Simulation summary

At the DFT-r2SCAN level, intermetallic VMoZn4 in No. 216 shows a real relative permittivity (n² − k²) at 633 nm of 20 and an imaginary part of the dielectric constant at a wavelength of 633 nm of 27.